Calculated properties

tetragonal Au$_{5}$IrCr$_{2}$ in I4/mmm, #139 by DFT-PBEsol => enthalpy of mixing ΔH$_{mix}$ from the Pm$\bar{3}$m end members CrIr$_{3}$ and CrAu$_{3}$ 109.9 meV/atom, Poisson's ratio (Voigt–Reuss–Hill average) 0.365, polycrystalline P-wave velocity 3.935 km s⁻¹, v$_{t}$ (polycrystal) 1.812 km s⁻¹, θ$_{D}$^el 242.2 K